Task: estimate the rev-vdW-DF2 result for the reaction CHC* → C2* + H* on Ru(0001) precovered with 11.8 F per nm² (1.02 nm² cell) (remark: not checked against measurements; the layer rearranges into a higher form than its reference, and a lower one may exist).
Answer: energy change of the surface reaction, each species adsorbed on its own 1.53 eV

Task: estimate the rev-vdW-DF2 result for SiBr2CH3_ads → SiBrCH3_ads + Br_ads on silicon-terminated TiSi2(111) with the C54 structure (remark: not checked against measurements).
Answer: energy change of the surface reaction, each species adsorbed on its own -0.08 eV